compound & symmetry & case & theory & calculated band gap [eV] \\
\hline
cadmium zinc sulfide Cd$_{3}$Zn$_{2}$S$_{5}$ & Imm2, orthorhombic & (100) surface plane, 4.0 Å film & HSE06 & 3.3 \\